| formula | symmetry | case | theory | avg. 1NN radial relaxation around the defect (+ outward, − inward) [angstrom] | largest atomic shift in the host crystal [angstrom] |
|---|---|---|---|---|---|
| AlGa2InO6 | Cm, monoclinic | V(Ga)^{×} (site 2 of 2), cell size N_atoms = 30 | DFT-PBE | 0.069 | 0.243 |
| BiCuOTe | P4/nmm, tetragonal | Te(Bi)^{×}, cell size N_atoms = 32 | DFT-PBE | -0.103 | 0.106 |